crystal & space group & system & theory & result & measured \\
\hline
Cu2MnGaTe4 & I-4 & +1.6% biaxial strain in the (001) plane & GGA-PBEsol & length of lattice vector a 6.034 Å; unit-cell edge length c 11.71 Å; mass density 5.937 g/cm³; mean nearest-neighbour distance 2.562 Å; shortest Ga–X distance (X in the first shell) 2.648 Å; distance from Ga to its farthest first-shell neighbor 2.648 Å & - \\
CsNaLi2Cl6 & P4/mmm & at 4.5 GPa & GGA-PBEsol & length of lattice vector a 4.676 Å; unit-cell edge length c 9.218 Å; mass density 3.151 g/cm³; mean nearest-neighbour distance 2.497 Å; mean Cs-site bond distance (CN = 12) 3.440 Å & - \\
WReSSe3 & P3m1 & at 2 GPa & PBE+D3(BJ) & length of lattice vector a 3.216 Å; unit-cell edge length c 12.30 Å; mass density 9.632 g/cm³; mean nearest-neighbour distance 2.477 Å; shortest Se–X distance (X in the first shell) 2.523 Å; distance from Se to its farthest first-shell neighbor 2.560 Å & - \\
antifluorite Rb$_2$Se & - & - & GGA-PBEsol & length of lattice vector a 7.956 Å; mass density 3.296 g/cm³; mean nearest-neighbour distance 3.445 Å & a = 8.01 Å (cubic), density 3.22 g/cm³ (cubic, 298 K) \\
SnSi$_2$N$_4$ & No. 11 & - & r²SCAN & length of lattice vector a 7.962 Å; b lattice parameter 3.054 Å; unit-cell edge length c 8.095 Å; mass density 4.457 g/cm³; mean nearest-neighbour distance 1.767 Å; angle between the a and c axes of the conventional cell 119.0 ° & - \\
Sr$_2$HfZrO$_6$ & No. 123 & P = 5 GPa & GGA-PBEsol & length of lattice vector a 4.077 Å; unit-cell edge length c 8.155 Å; mass density 6.628 g/cm³; mean nearest-neighbour distance 2.202 Å; shortest Hf–X distance (X in the first shell) 2.026 Å; distance from Hf to its farthest first-shell neighbor 2.038 Å & - \\
Ge4SSeTe2 & Pm & -1% biaxial strain in the (010) plane & GGA-PBEsol & length of lattice vector a 4.109 Å; b lattice parameter 4.023 Å; unit-cell edge length c 11.34 Å; mass density 5.822 g/cm³; mean nearest-neighbour distance 2.656 Å; shortest Se–X distance (X in the first shell) 2.633 Å & - \\
TaWO$_5$ & No. 38 & biaxial ε$_∥$ = +1.5%, (100) plane & GGA-PBEsol & length of lattice vector a 3.825 Å; b lattice parameter 3.876 Å; unit-cell edge length c 13.12 Å; mass density 7.592 g/cm³; mean nearest-neighbour distance 1.937 Å; shortest O–X distance (X in the first shell) 1.903 Å & - \\
GeSi$_3$O$_8$ & No. 65 & - & GGA-PBEsol & length of lattice vector a 5.987 Å; b lattice parameter 6.033 Å; unit-cell edge length c 5.474 Å; mass density 4.785 g/cm³; mean nearest-neighbour distance 1.783 Å & - \\
HfRuBi & No. 189 & P = 2 GPa & GGA-PBEsol & length of lattice vector a 6.834 Å; unit-cell edge length c 4.263 Å; mass density 14.12 g/cm³; mean nearest-neighbour distance 2.750 Å; mean Hf-site bond distance (CN = 15) 3.218 Å & - \\
Ag2PbSnTe4 & I-4 & -0.8% biaxial strain in the (001) plane & GGA-PBEsol & length of lattice vector a 6.461 Å; unit-cell edge length c 13.58 Å; mass density 6.164 g/cm³; mean nearest-neighbour distance 2.802 Å; shortest Te–X distance (X in the first shell) 2.750 Å; distance from Te to its farthest first-shell neighbor 3.100 Å & - \\
Pb$_2$ZrSnO$_6$ & No. 107 & - & GGA-PBE & length of lattice vector a 5.886 Å; unit-cell edge length c 8.401 Å; mass density 8.220 g/cm³; mean nearest-neighbour distance 2.161 Å & - \\